Formula; Space group; System; Method; Result
In2ZrSe3; P21/m; -; Boltzmann equation in r2SCAN+rVV10; mean ratio of phonon line width to phonon frequency at 300 K (DFT-BTE, r2SCAN) 9.62 %
SbAsSe₃; Pnma; -; Boltzmann equation in r2SCAN+rVV10; mean ratio of phonon line width to phonon frequency at 300 K (DFT-BTE, r2SCAN) 10.35 %
ordered W₀.₈₇₅Mo₀.₁₂₅Se₂; P-6m2; -; Boltzmann equation in r2SCAN+rVV10; "mean ratio of phonon line width to phonon frequency at 300 K (DFT-BTE, r2SCAN) 0.20 %; orientation-averaged phonon thermal conductivity at 300 K from r²SCAN Boltzmann transport calculations 32.38 W/mK"
Li₂ZnMnF₆; R-3; -; Boltzmann equation in r2SCAN; mean ratio of phonon line width to phonon frequency at 300 K (DFT-BTE, r2SCAN) 8.11 %
LaCuOS; P4/nmm; -; Boltzmann equation in r2SCAN; mean ratio of phonon line width to phonon frequency at 300 K (DFT-BTE, r2SCAN) 13.13 %
Ag₂HgSnTe₄; I-4; temperature: 300; Boltzmann equation in r2SCAN+rVV10; "mean ratio of phonon line width to phonon frequency at 300 K (DFT-BTE, r2SCAN) 5.89 %; r2SCAN BTE coherent share of κ_lat at 300 K 15.03 %"
Na₁₀SrSn₁₂; I-43m; -; Boltzmann equation in r2SCAN+rVV10; mean ratio of phonon line width to phonon frequency at 300 K (DFT-BTE, r2SCAN) 4.85 %
La₂ZnO₄; P4₂/ncm; temperature: 300; Boltzmann equation in r2SCAN; mean ratio of phonon line width to phonon frequency at 300 K (DFT-BTE, r2SCAN) 22.53 %
CaAsP₂; P-1; temperature: 300; Boltzmann equation in r2SCAN; "mean ratio of phonon line width to phonon frequency at 300 K (DFT-BTE, r2SCAN) 1.63 %; r2SCAN BTE coherent share of κ_lat at 300 K 3.15 %"
LiGeSbTe3; P3m1; -; Boltzmann equation in r2SCAN+rVV10; mean ratio of phonon line width to phonon frequency at 300 K (DFT-BTE, r2SCAN) 11.26 %
Hg4ZnSe5; R3m; -; Boltzmann equation in r2SCAN; mean ratio of phonon line width to phonon frequency at 300 K (DFT-BTE, r2SCAN) 14.20 %
TlInTe; P2₁/c; -; Boltzmann equation in r2SCAN+rVV10; mean ratio of phonon line width to phonon frequency at 300 K (DFT-BTE, r2SCAN) 7.85 %
ordered Hg₀.₅Cd₀.₅Te₀.₅S₀.₅; R3m; -; Boltzmann equation in r2SCAN+rVV10; mean ratio of phonon line width to phonon frequency at 300 K (DFT-BTE, r2SCAN) 10.09 %
TlSnI₃; Cmcm; -; Boltzmann equation in r2SCAN; mean ratio of phonon line width to phonon frequency at 300 K (DFT-BTE, r2SCAN) 24.70 %
Sc2TiO5; Pnma; -; Boltzmann equation in r2SCAN; mean ratio of phonon line width to phonon frequency at 300 K (DFT-BTE, r2SCAN) 15.41 %
LaCuS2; P21/c; -; Boltzmann equation in r2SCAN; mean ratio of phonon line width to phonon frequency at 300 K (DFT-BTE, r2SCAN) 8.91 %
Li₂Ga₇; Cm; -; Boltzmann equation in r2SCAN; mean ratio of phonon line width to phonon frequency at 300 K (DFT-BTE, r2SCAN) 10.21 %
BeP2; I41/amd; temperature: 300; Boltzmann equation in r2SCAN+rVV10; "mean ratio of phonon line width to phonon frequency at 300 K (DFT-BTE, r2SCAN) 0.23 %; r2SCAN BTE coherent share of κ_lat at 300 K 0.19 %"
BaSn₂P₂; R-3m; -; Boltzmann equation in r2SCAN+rVV10; mean ratio of phonon line width to phonon frequency at 300 K (DFT-BTE, r2SCAN) 0.75 %
ordered AgI₀.₈Cl₀.₂; R3m; -; Boltzmann equation in r2SCAN; mean ratio of phonon line width to phonon frequency at 300 K (DFT-BTE, r2SCAN) 30.40 %
Rb2K12Se7; P-6; -; Boltzmann equation in r2SCAN; mean ratio of phonon line width to phonon frequency at 300 K (DFT-BTE, r2SCAN) 13.15 %
Mg3HgO4; Pm-3m; temperature: 300; Boltzmann equation in r2SCAN+rVV10; mean ratio of phonon line width to phonon frequency at 300 K (DFT-BTE, r2SCAN) 17.30 %
Y₃GaS₂; C2/m; temperature: 300; Boltzmann equation in r2SCAN; mean ratio of phonon line width to phonon frequency at 300 K (DFT-BTE, r2SCAN) 0.80 %
Y(OH)S; P21/m; -; Boltzmann equation in r2SCAN; mean ratio of phonon line width to phonon frequency at 300 K (DFT-BTE, r2SCAN) 8.37 %
K2WSe4; Pnma; -; Boltzmann equation in r2SCAN+rVV10; mean ratio of phonon line width to phonon frequency at 300 K (DFT-BTE, r2SCAN) 16.28 %
Hg3TeS2; Fdd2; -; Boltzmann equation in r2SCAN+rVV10; mean ratio of phonon line width to phonon frequency at 300 K (DFT-BTE, r2SCAN) 19.05 %
Y₂SiTe; I4₁/amd; temperature: 300; Boltzmann equation in r2SCAN; "mean ratio of phonon line width to phonon frequency at 300 K (DFT-BTE, r2SCAN) 0.84 %; r2SCAN BTE coherent share of κ_lat at 300 K 1.32 %"
Ba₃Sn₂; P4/mbm; temperature: 300; Boltzmann equation in r2SCAN; "mean ratio of phonon line width to phonon frequency at 300 K (DFT-BTE, r2SCAN) 2.10 %; r2SCAN BTE coherent share of κ_lat at 300 K 8.00 %"
Mg₂HgSe₃; Cc; -; Boltzmann equation in r2SCAN+rVV10; "mean ratio of phonon line width to phonon frequency at 300 K (DFT-BTE, r2SCAN) 2.90 %; average lattice thermal conductivity at 300 K (r2SCAN+rVV10) 1.27 W/mK"
alpha-HfW₂O₈; -; -; Boltzmann equation in r2SCAN; mean ratio of phonon line width to phonon frequency at 300 K (DFT-BTE, r2SCAN) 9.31 %
HgTe; F-43m; -; Boltzmann equation in r2SCAN+rVV10; mean ratio of phonon line width to phonon frequency at 300 K (DFT-BTE, r2SCAN) 10.73 %
CdIn4I6; P4/mnc; -; Boltzmann equation in r2SCAN; mean ratio of phonon line width to phonon frequency at 300 K (DFT-BTE, r2SCAN) 40.40 %